According to HSE06 on r²SCAN geometries, Si-site Fe at a perfect (undissociated) screw dislocation in Si in Fd-3m (Burgers vector 1/2⟨110⟩, line along ⟨110⟩, core structure: glide set, reconstructed with a double period, one defect per 15.4 Å of line) (remark: not checked against measurements) has a most stable charge state at the dislocation core with the Fermi level at mid-gap of 0.00 e, an equilibrium charge state q in the bulk for EF = E_VBM + Eg/2 of -1 e, a (0/-1) transition level above the bulk valence band maximum for the defect at the dislocation core of 0.80 eV, a bulk defect level (+1/0) above Ev of 0.11 eV and a bulk defect level (0/-1) above Ev of 0.40 eV.